Computed values

## uncovered TiN(100) compared with amorphous SiO₂ having an OH density of 4.1 nm⁻², initial uptake of tricarbonyl(trimethylenemethane)ruthenium after the inhibitor hexanethiol (100 Pa; a full layer wherever it stays), precursor pressure at the surface 10 Pa
transition-state theory on optB88-vdW//r2SCAN+rVV10 (no better than guessing on published processes) results
remark: r2SCAN+rVV10 missed its lab check on sticking probabilities; first steps on ideal surfaces, not a film's selectivity; one patch of a glass that a learned potential made; the limits are for a further step that takes 1 s or no time; the reference surface relaxed to a lower form; the slab has a lower form; this approach missed its lab check on selectivity; uptake on TiN(100) may be too low
lower bound on log10 of the TiN(100):SiO₂ uptake-rate ratio at 250 °C: -64.3
lower bound on log10 of the TiN(100):SiO₂ uptake-rate ratio at 350 °C: -54.1
log10(r_TiN(100)/r_SiO₂) upper bound (250 °C): -62.0
log10(r_TiN(100)/r_SiO₂) upper bound (350 °C): -50.1